DFT results

formula	case	functional	remark	Seebeck coefficient at 900 K (doping 1e+18 per cm³) [μV/K]	Seebeck coefficient at 900 K (doping 1e+19 per cm³) [μV/K]	Seebeck coefficient at 900 K (doping 1e+20 per cm³) [μV/K]	Seebeck coefficient at 900 K (doping 1e+21 per cm³) [μV/K]
calcium metagermanate wollastonite	holes	r2SCAN+SOC	The holes are so heavy that they may hop rather than move in bands, which the calculation assumes	834	636	437	241